GFN1-xTB (tight binding) gives Ge₂SiSn₃ (P3m1, no. 156) (under biaxial strain of +1.5% in the (0001) plane) an energy relative to the unstrained cell of 3.390 meV/atom and a mean in-plane stress, positive in tension of 1.215 GPa.
SevenNet-0 (machine-learned potential) predicts that B₇N₅P₂ (R3m, no. 160) (under biaxial strain of -1.5% in the (112̄0) plane) has an energy relative to the unstrained cell of 5.923 meV/atom and a mean in-plane stress, positive in tension of -8.633 GPa.
PBE0-1/3 gives stannite Cu₂GeSe₄Zn ((110) biaxial strain, ε∥ = +2.25%, ε⊥ = 0) an energy relative to the unstrained cell of 10.14 meV/atom and a mean in-plane stress, positive in tension of 3.142 GPa.
DFT (PBEsol) predicts that CuO₄RbW (I4̄, no. 82) (under biaxial strain of -1.5% in the (001) plane) has an energy relative to the unstrained cell of 1.808 meV/atom and a mean in-plane stress, positive in tension of -0.848 GPa.
DFT (PBEsol) gives rocksalt CdS (Fm3̄m, no. 225) (under biaxial strain of -3% in the (110) plane) an energy relative to the unstrained cell of 16.39 meV/atom and a mean in-plane stress, positive in tension of -4.487 GPa.
SevenNet-0 (machine-learned potential) gives Ag₂CaSi₂ (I4/mmm, no. 139) ((100) biaxial strain, ε∥ = +2.4%, ε⊥ = 0) an energy relative to the unstrained cell of 11.13 meV/atom and a mean in-plane stress, positive in tension of 3.560 GPa.
PET-OMAD-S (machine-learned potential) predicts that Ge₃O₁₂SiZn₄ (Cm, no. 8) (under biaxial strain of +3% in the (010) plane) has an energy relative to the unstrained cell of 5.326 meV/atom and a mean in-plane stress, positive in tension of 1.887 GPa.
r2SCAN meta-GGA predicts that CdPbSTe (R3m, no. 160) (under biaxial strain of -1.5% in the (0001) plane) has an energy relative to the unstrained cell of 3.677 meV/atom and a mean in-plane stress, positive in tension of -1.378 GPa.